Calculated properties

HSE06 run on carbon in Fd-3m, #227, O on a lattice site next to O on a lattice site (remark: shallow levels aren't counted) finished: max. stable charge state = 2 e, most negative stable charge state = -2 e
HSE06 run on quartz (silica) in P3221, #154, vacant Si site (remark: shallow levels aren't counted) finished: max. stable charge state = 0 e
HSE06 run on diamond cubic Si in Fd-3m, Au on Si's site next to Ga on Si's site (remark: shallow levels aren't counted) finished: max. stable charge state = 1 e, most negative stable charge state = -2 e
HSE06 run on zincblende gallium arsenide in F-43m, #216, H in an interstitial position next to N replacing As (remark: shallow levels aren't counted) finished: max. stable charge state = 1 e
HSE06 run on monoclinic HfO2 in P21/c, Lu on Hf's site next to a vacancy of O (remark: shallow levels aren't counted) finished: max. stable charge state = 1 e, most negative stable charge state = -2 e
HSE06 run on zinc-blende CdTe in F-43m, As on Te's site next to As on Te's site (remark: shallow levels aren't counted) finished: max. stable charge state = 2 e, most negative stable charge state = -2 e
HSE06 run on HZO in Pc, #7, W replacing Hf next to La replacing Hf, ordered arrangement of the alloy atoms (remark: shallow levels aren't counted) finished: max. stable charge state = 2 e
HSE06 run on baddeleyite (zirconia), Cl replacing O next to Ca replacing Zr (remark: the host may rearrange around Ca_Zr–Cl_O(+3); Ca_Zr–Cl_O(+3) may not be converged; shallow levels aren't counted) finished: max. stable charge state = 3 e
HSE06 run on 2H-aluminum nitride, O replacing N next to C replacing N (remark: shallow levels aren't counted) finished: max. stable charge state = 2 e, most negative stable charge state = -2 e
HSE06 run on beta-silicon nitride, vacant N site next to P replacing Si (remark: P_Si–v_N can rearrange into a lower defect; shallow levels aren't counted) finished: max. stable charge state = 2 e, most negative stable charge state = -3 e
HSE06 run on beta-gallium oxide in C2/m, #12, O interstitial next to Al replacing Ga (remark: the host may rearrange around Al_Ga–O_i(+2); shallow levels aren't counted) finished: max. stable charge state = 2 e
HSE06 run on cubic yttrium oxide in Ia-3, #206, H in an interstitial position next to H in an interstitial position (remark: shallow levels aren't counted) finished: max. stable charge state = 2 e, most negative stable charge state = -2 e
HSE06 run on corundum (alumina), H in an interstitial position next to Zr replacing Al (remark: shallow levels aren't counted) finished: max. stable charge state = 2 e, most negative stable charge state = -2 e
HSE06 run on wurtzite zinc oxide in P63mc, #186, Ag replacing Zn (remark: shallow levels aren't counted) finished: max. stable charge state = 1 e, most negative stable charge state = -1 e
HSE06 run on wurtzite gallium nitride, P replacing N next to Mg replacing Ga (remark: Mg_Ga–P_N(+5) may not be converged; Mg_Ga–P_N can rearrange into a lower defect; shallow levels aren't counted) finished: max. stable charge state = 5 e
HSE06 run on cubic indium oxide, vacant In site next to Zr replacing In (remark: Zr_In–v_In(+2) can rearrange into a lower defect; the host may rearrange around Zr_In–v_In(+2); shallow levels aren't counted) finished: max. stable charge state = 2 e
HSE06 run on 4H-SiC in P63mc, Mg on Si's site next to Mg on Si's site (remark: Mg_Si–Mg_Si can rearrange into a lower defect; shallow levels aren't counted) finished: max. stable charge state = 1 e
HSE06 run on alpha-beryllium oxide, vacant O site (remark: shallow levels aren't counted) finished: max. stable charge state = 2 e
HSE06 run on zincblende aluminum arsenide, vacant As site (remark: shallow levels aren't counted) finished: max. stable charge state = 3 e, most negative stable charge state = -1 e
HSE06 run on zircon (ZrSiO4), Al replacing Si next to Al replacing Si (remark: Al_Si–Al_Si(+2) can rearrange into a lower defect; the host may rearrange around Al_Si–Al_Si(+2); shallow levels aren't counted) finished: max. stable charge state = 2 e
HSE06 run on IGZO in P2/m, #10, W replacing In next to Li replacing Zn, ordered arrangement of the alloy atoms (remark: shallow levels aren't counted) finished: max. stable charge state = 2 e, most negative stable charge state = 0 e